crystal  symmetry  functional  result
NpAg<sub>2</sub>I<sub>8</sub>  C2/m, monoclinic  r²SCAN+rVV10  m<sub>h</sub>* (5° from a*) 1.4 m0; hole effective mass along the b axis 1.6 m0; hole band mass in a direction inclined at 5° to [001] 8.6 m0
zinc azide  P2<sub>1</sub>/c, monoclinic  r²SCAN+rVV10  hole band mass in a direction inclined at 8° to [100] 1.7 m0; hole effective mass at 8° from the normal to the ab plane 11 m0; hole effective mass along the b axis 20 m0
AgRbS<sub>3</sub>  C2/c, monoclinic  r²SCAN+rVV10  m<sub>h</sub>* (19° from a*) 0.85 m0; hole band mass in a direction inclined at 19° to [001] 3.4 m0; hole effective mass along the b axis 24 m0
C<sub>19</sub>H<sub>16</sub>N<sub>2</sub>OS  P1, triclinic  r²SCAN+rVV10  hole effective mass m<sub>h</sub>* at 8° to the [1−10] axis 8.4 m0
RhTiF6  P-1, triclinic  r²SCAN+U  hole effective mass at 29° from the normal to the ac plane 4.8 m0; hole band mass in a direction inclined at 11° to [001] 11 m0
K<sub>5</sub>Br<sub>4</sub>F  I4/mmm, tetragonal  r²SCAN+rVV10  m* of holes parallel to the (001) plane 2.0 m0
Y2ScCrS6  P21/c  r2SCAN meta-GGA  hole effective mass at 4° from the normal to the ab plane 0.32 m0; hole band mass in a direction inclined at 4° to [100] 2.0 m0; hole effective mass along the b axis 3.2 m0
Ag3NbTe2Se2  Cmm2  r²SCAN+rVV10  m<sub>h</sub>* (∥ a) 0.42 m0; effective hole mass along the crystallographic c axis 0.52 m0; hole effective mass along the b axis 0.86 m0
Cr<sub>2</sub>AcCaO<sub>8</sub>  I-4m2, tetragonal  r²SCAN+U  m* of holes parallel to the (001) plane 5.5 m0; effective hole mass along the crystallographic c axis 12 m0
CeBa<sub>2</sub>Li<sub>2</sub>Se<sub>5</sub>  C2/m, monoclinic  r²SCAN+rVV10  hole effective mass at 12° from the normal to the ab plane 0.91 m0; hole effective mass along the b axis 3.0 m0; hole band mass in a direction inclined at 12° to [100] 3.7 m0
Ac6MoO12  R-3  r2SCAN meta-GGA  m* of holes parallel to the (001) plane 5.0 m0; effective hole mass along the crystallographic c axis 9.1 m0
lanthanum vanadate  P4/nbm, tetragonal  r2SCAN meta-GGA  m* of holes parallel to the (001) plane 2.0 m0